DFT results

At the r2SCAN shifted to the HSE06 gap level, KBeScS3 in Cmcm shows an index of refraction for a-polarized light (589 nm) of 2.39, a n (E ∥ b, λ = 589 nm) of 2.18 and a refractive index nc at 589 nm of 2.34.
According to r2SCAN shifted to the HSE06 gap, La2CrVS6 in P21/c has a calculated energy difference ΔE (absorption onset minus band gap) of 0.22 eV, a direct absorption edge (α = 10 μm⁻¹) of 2.56 eV, a direct optical absorption coefficient α at λ = 589 nm of 5.7 per μm and a limiting efficiency of a 0.5-micrometre-thick solar cell based on the direct absorption spectrum of 21.5 %.
According to r2SCAN, Cu2AuGeS4 in I-42m has a n(Cu 3d) per atom summed over filled states of 9.7, an EF-referenced center of mass of the occupied Cu 3d partial DOS of -2.13 eV, a n(Au 5d) per atom summed over filled states of 9.6, an EF-referenced center of mass of the occupied Au 5d partial DOS of -3.55 eV, a n(Ge 4s) per atom summed over filled states of 1.3 and an EF-referenced center of mass of the occupied Ge 4s partial DOS of -10.56 eV.
At the r2SCAN+rVV10 shifted to the HSE06 gap level, RbSrTmBr6 in P-31c (remark: 4f levels left out) shows a direct absorption edge (α = 1 μm⁻¹) of 6.00 eV, a calculated energy difference ΔE (absorption onset minus band gap) of 0.02 eV, a direct absorption edge (α = 10 μm⁻¹) of 6.07 eV, a direct optical absorption coefficient α at λ = 589 nm of 0.00 per μm and a limiting efficiency of a 0.5-micrometre-thick solar cell based on the direct absorption spectrum of 0.0 %.